Calculated properties

formula & space group & case & expt. & theory & result \\
\hline
rhombohedral Zr2PS & R3m & - & - & r²SCAN & spin polarisation of the current, negative for the minority spin 0.00 %; lowest plasma frequency of any direction 4.02 eV; highest plasma frequency of any direction 4.63 eV; resistivity times mean free path 12.4 10⁻¹⁶ Ω m²; resistivity times mean free path, along the best axis 9.9 10⁻¹⁶ Ω m²; resistivity times mean free path, along the worst axis 14.2 10⁻¹⁶ Ω m² \\
bcc Fe & - & (310) slab & Fe (α, Im-3m): work function 4.5 eV (thermionic) & r²SCAN & work function 4.0 eV \\